Calculated properties

compound; space group; system; method; remark; work function [eV]
monoclinic ScIn2GaN4; C2/m; (010) face, 8.0-Å-thick slab; PBEsol; -; 4.34
tetragonal Fe2PtPd; P4/mmm; (110) face, 7.6-Å-thick slab; PBEsol; -; 4.89
AlSn4; -; (001) film, around 13 angstroms thick, outermost tin swapped out for germanium; HSE06; -; 4.30
monoclinic MoNiB2; P2_1/m; (110) face, 11.6-Å-thick slab; mBEEF; -; 4.86
tetragonal Ta3Mo5; I4mm; (100) face, 9.0-Å-thick slab; PBEsol; -; 4.62
monoclinic Fe2Ir5Ni2; C2/m; (100) face, 10.5-Å-thick slab; r²SCAN; not the ground state; 4.91
ZrPdIn2; P4/mmm; (110) surface, 6.8 Å film; r2SCAN+D3(BJ); -; 4.17
VAu8; I4/mmm; (001) surface, 6.0 Å film; PBEsol; not the ground state; 5.12
tetragonal RuIr5Ga4; P4/mmm; (101) face, 11.2-Å-thick slab; v2-sregTM; -; 4.54
tetragonal LaAu2In2; I4/mmm; (100) face, 6.5-Å-thick slab; PBEsol; -; 3.92
Sc3CuAl2; -; (101) film, t_film ≈ 12 Å, surface ∥ parent {310}_cubic, outermost Al → Ga; HSE06; -; 3.64
NiCuS4; -; substitutional chlorine impurity at the sulfur site (Cl_S) (site 2 of 2) in a sheet, on 1 of 24 sublattice sites; PBEsol; -; 5.12
tetragonal Fe4Pt; I4/m; (110) face, 13.8-Å-thick slab; PBEsol; -; 4.04
hexagonal La3Co3Bi; P6_3/m; (0001) face, 6.3-Å-thick slab; PBEsol; -; 3.05
orthorhombic Co4Ni3; Immm; (110) face, 10.0-Å-thick slab; r²SCAN; -; 4.99
Nb2In5; -; (100) film, around 10 angstroms thick, outermost indium swapped out for gallium; HSEsol; -; 4.03
orthorhombic Sc6Ir5Pt; Cmmm; (010) face, 6.6-Å-thick slab; PBEsol; -; 4.28
monoclinic Co7Ga3; C2/m; (010) face, 6.0-Å-thick slab; HSE06; doubtful: the cells may be in different spin or electronic states, so their differences needn't come from the stated change; 4.53
orthorhombic V5Au; Cmmm; (100) face, 4.4-Å-thick slab; r²SCAN; -; 4.51
tetragonal Y5CuGa4; P4/mmm; (101) face, 10.2-Å-thick slab; HISS; -; 3.72
YHfSb; -; (100) film, about 8 Å thick (on the ordered crystal's own axes), with Sc for the outermost Y; r²SCAN; -; 3.91
orthorhombic SrAgZn2In; Imm2; (100) face, 8.6-Å-thick slab; WC; -; 3.48
orthorhombic La3Pd; Cmcm; (110) face, 3.7-Å-thick slab; PBEsol; -; 2.75
YCuP; P-6m2; (11-20) surface, 11.7 Å film; v2-sregTM; -; 3.88
tetragonal Nb2W; I4/mmm; (001) face, 4.9-Å-thick slab; HSE06; -; 3.40
Rh4Ni5; -; (100) film, ~8 Å slab cut parallel to the {110} planes of the cubic parent structure; r²SCAN; doubtful; 4.31
rhombohedral CrWN2; R3m; (11-20) face, 8.5-Å-thick slab; BEEF-vdW; not the ground state; 4.69
MgHfPtZn; F-43m; (110) surface, 9.1 Å film; LDA; -; 4.34
hexagonal HfCuZn; P-6m2; (11-20) face, 10.7-Å-thick slab; r2SCAN+SOC; -; 4.48
tetragonal ZrAg5; P4/mmm; (110) face, 4.1-Å-thick slab; HSE06; -; 3.90
orthorhombic Ag4Al3; Immm; (100) face, 7.6-Å-thick slab; LDA; -; 4.50
tetragonal Hf4Pd; I4/mmm; (110) face, 6.8-Å-thick slab; PBEsol; -; 4.02